A Si dangling bond (backed by three Si, a centre of the Pb family) (charge +1; 1.5 Å into the Si from the interface; nearest its centre are Si at 0.0 Å, Si at 2.3 Å and Si at 2.4 Å) in a stack of SiO2 on Si(110) (model 2) was studied in PBEsol on HSE06 geometries (remark: atoms' shifts narrowly missed their lab check; one small model of the interface), where its initial-state Si 2p binding-energy shift caused by the defect (one atom 0.0 Å from the defect's centre) equals 1.19 eV, its initial-state Si 2p binding-energy shift caused by the defect (one atom 2.3 Å from the defect's centre) equals 0.61 eV, its initial-state Si 2p binding-energy shift caused by the defect (one atom 2.4 Å from the defect's centre, the lower in value of 2 sorts there) equals 0.43 eV, its initial-state Si 2p binding-energy shift caused by the defect (one atom 2.4 Å from the defect's centre, the higher in value of 2 sorts there) equals 0.58 eV, its initial-state O 1s binding-energy shift caused by the defect (one atom 3.4 Å from the defect's centre) equals 0.44 eV and its initial-state Si 2p binding-energy shift caused by the defect (one atom 3.4 Å from the defect's centre) equals 0.51 eV.
BH2/Ru(10-15) was studied in rev-vdW-DF2 (remark: this method missed its lab check), where its formation energy (against BH3(g) and H2(g)) equals -2.71 eV.
Within ωB97X-D3(BJ), gaseous Ca(allyl)2⁺ (doublet, cation of: bis(allyl)calcium) is found to have a zero-point energy of 3.723 eV.
The band of the O-H stretch of weakly hydrogen-bonded OH bonded to Si (one mode per cell) at the reacting site after the step O-H* + SiCl4 → O-SiCl3* + HCl on SiO2 (amorphous, surface OH: 4.1 nm⁻²) (simulation cell of 1.5 nm²) was studied in rev-vdW-DF2 (remark: one small patch, and a learned potential made the glass; the product may have lower forms), where its mean length of the stretching bonds equals 0.978 Å.
Within CCSD(T)//ωB97X-D3(BJ), the reaction SnCl(OH)(g) + e⁻ → Sn(OH)⁺(g) + Cl(g) + 2e⁻ (remark: not checked against measurements) is found to have a thermochemical threshold energy at 0 K of 10.84 eV.
Within optB88-vdW//rev-vdW-DF2, Co/Si-terminated CoSi2(110) with adsorbed CH2CN (remark: the same calculation in rev-vdW-DF2 missed its lab check) is found to have a formation energy (against CH4(g), NH3(g) and H2(g)) of 2.51 eV.
one O atom on free-standing pristine monolayer 1H-MoS2 was studied in rev-vdW-DF2 on r2SCAN+rVV10 geometries (remark: r2SCAN+rVV10 missed the one such barrier measured; bonds of the sheet break open; partly strain, at r2SCAN+rVV10's lattice constant), where its barrier to pass through the sheet from where it lands equals 3.12 eV, its energy relative to the free atom (at the transition state for passing through) equals -0.51 eV and its energy relative to ½ O2 (at the transition state for passing through) equals 2.56 eV.
The point defect Be_{i} in wurtzite GaN (lowest-energy state along the hop path) was studied in DFT (PBEsol) (remark: a rival form or path lies close; not checked against measurements), where its lowest principal value of the elastic dipole (positive if it expands the crystal) (charge +2, Fermi level at the valence band top) equals 8.7 eV, its middle principal value of the elastic dipole (positive if it expands the crystal) (charge +2, Fermi level at the valence band top) equals 9.1 eV and its highest principal value of the elastic dipole (positive if it expands the crystal) (charge +2, Fermi level at the valence band top) equals 9.1 eV.
Within optB88-vdW//rev-vdW-DF2, the reaction SiBr2* → SiBr* + Br* on Si-terminated NbSi2(10-12) (remark: the same calculation in rev-vdW-DF2 missed its lab check) is found to have an activation barrier from the adsorbed reactant of 0.07 eV and an energy of the transition state relative to the gas-phase reactant of -1.96 eV.
An O atom (bonded to 4 In at 2.11 to 2.29 Å) in non-crystalline In2O3 (non-defective cell, melt-quench realization 3) was studied in r2SCAN with semicore states (remark: such values missed their lab check; a learned potential made the glass; the sign means little, as η is near 1), where its quadrupole coupling C_Q of ¹⁷O equals 2.83 MHz.
The reaction [C2H5O]* + Mo(PhEt)2 → [C2H5O]Mo(PhEt)* + PhEt (Mo(PhEt)2 = bis(ethylbenzene)molybdenum) at a full inhibitor layer of ethanol (bound by EtOH + OH* → C2H5O* + H2O; 5.4 per nm²) on amorphous Al2O3 with 7.2 OH per 100 Å² of surface (supercell area of 1.11 nm²) was studied in HSE06-D3(BJ)//r2SCAN+rVV10 (remark: not checked against measurements; an unconfirmed saddle; one patch of a glass that a learned potential made; the slab has a lower form), where its transition-state energy (relative to the separated reactants) equals 2.27 eV.
One Kr atom in fluorosilicate glass (SiOF) with 7% F (modelled as Si36F8O68) (at one cell's bottleneck, in a ring of 11 Si and 11 O atoms, centred 2.11 Å from the nearest atom of the undisturbed glass, closest contact Kr to O 2.88 Å) was studied in rev-vdW-DF2 on r2SCAN+rVV10 geometries (remark: not checked against measurements; the glass is a bond-switching model), where its barrier to permeation (highest point of the easiest path through the glass, relative to the free gas) equals 1.01 eV and its barrier to diffusion (highest point of the easiest path through the glass, relative to the lowest site) equals 1.25 eV.